First-principles data

When a free-standing (-201) film of 6 cation layers cut from β (C2/m) Ga2O3 (indexed on a 12.2 × 3.0 × 5.8 Å cell, bare) is calculated with r2SCAN+rVV10 (remark: not checked against measurements), the cation interlayer distance d_1,2, counted from the surface and averaged over the two sides of the slab is 1.347 Å, the cation interlayer distance d_2,3, counted from the surface and averaged over the two sides of the slab is 3.019 Å and the cation interlayer distance d_3,4, counted from the surface and averaged over the two sides of the slab is 1.842 Å.
When the gas-phase dissociation MoCl5(NHtBu) → MoCl5 + NHtBu is calculated with ωB97M-V//ωB97X-D3(BJ) (remark: not checked against measurements; the neutral has a lower form), the BDE at 0 K is 1.18 eV.
When polar orthorhombic (Pca21) HfO2 with Si on 3.12% of the cation sites (stress-free, one quasi-random Hf31SiO64 cell, uniform polarization reversal with oxygen crossing the cation planes, through Pbcm) is calculated with DFT (LDA) (remark: not checked against measurements), the polarization reversal barrier is 170.1 meV per formula unit, the end-point energy difference of the switching path (final minus initial) at fixed dopant arrangement is 0.1 meV per formula unit and the ferroelectric polarization P_s along c, half of the total reversal 2P_s is 72.1 μC/cm2.
We ran HSE06-D3(BJ)//r2SCAN+rVV10 on a neutral As atom on Ge's site in clean Ge(111) 2×2 surface with Ge adatoms (1.66 nm² simulation cell) (remark: r2SCAN+rVV10 missed its lab check) and found that its segregation energy from the sixth atomic layer to an adatom's place (negative if favourable) is -0.38 eV, its segregation energy from the sixth atomic layer to the top atomic layer (a threefold site) (negative if favourable) is -0.98 eV, its energy change on moving the atom from the sixth layer to the second layer is -0.60 eV and its energy change on moving the atom from the sixth layer to the third layer is -0.25 eV.
We ran RPBE on r2SCAN+rVV10 geometries on one Ru atom on free-standing monolayer 1H-MoTe2 with two Te vacancies, one in each face and as close as they can be (remark: not checked against measurements; assumes that the spin changes freely; leaving the opening costs more) and found that its out-of-plane migration barrier through the layer from the landing site is 0.53 eV.
When the aqueous half-reaction [CoCl(H2O)5]²⁺ + e⁻ ⇌ [CoCl(H2O)5]⁺ is calculated with ωB97M-V/SMD//B3LYP-D4 with no outer waters and a literature proton hydration energy (remark: this method missed its lab check; the method's mean absolute error on like measurements is 0.49 V), the E⁰ vs. standard hydrogen electrode is 2.49 V.
We ran LAK on r2SCAN geometries on an H atom (neighbours In at 1.97 Å (which has 4 O), In at 1.98 Å (5 O), In at 2.40 Å (4 O); nearest O at 2.43 and 2.50 Å) at an O vacancy holding one H (charge 0; as H on metal; the missing O was bonded to 3 In and 1 Zn; nearest metals In at 1.8 Å, Zn at 2.2 Å, In at 2.5 Å, In at 2.7 Å and In at 2.8 Å) in InGaZnO₄ in a low-density amorphous state at 5.53 g/cm³ (remark: a learned potential made the glass; it may ionize in a larger cell; this form is never the stable one in HSE06) and found that its site-projected s spin magnetisation (PAW sphere) is 0.015 electrons.
We ran RPBE on S diffusion along the Σ11 (113)[1-10] symmetric tilt grain boundary in fcc Cu (remark: the same calculation in r2SCAN missed its lab check) and found that its vacancy-mediated migration barrier of substitutional S on Cu sites along [1-10], as an S–vacancy pair is 0.69 eV, its vacancy-mediated migration barrier of substitutional S on Cu sites along [33-2], as an S–vacancy pair is 0.89 eV, its barrier to sulfur migration by an interstitial or interstitialcy mechanism along [1-10] is 0.96 eV and its barrier to sulfur migration by an interstitial or interstitialcy mechanism along [33-2] is 1.27 eV.